the D8m W5Si3(110)/cubic CdSe(110) contact was studied in r2SCAN+rVV10 with HSE06 band edges (remark: this method failed a lab check: a barrier's change between two metals on one substrate), where its electron barrier equals -0.300 eV and its hole barrier equals 1.69 eV.
tetragonal InGaP2(100) [zincblende (110)] on top of tetragonal ZnGeP2(101) was studied in r2SCAN+rVV10, where its work of separation equals 1.06 J/m², its shortest distance across equals 2.23 Å and its interface dipole equals -0.0702 eV.
an a-AlDyO3 gate dielectric on GaN was studied in dielectric-dependent PBE0 (remark: a learned potential made the glass; 4f levels left out), where its computed insulator gap equals 6.30 eV.
Within r2SCAN+rVV10 with HSE06 band edges, the face-centered cubic Pt(111)/orthorhombic YAlO3(100) contact (remark: this method failed a lab check: a barrier's change between two metals on one substrate) is found to have an electron barrier of 3.83 eV and a hole barrier of 3.52 eV.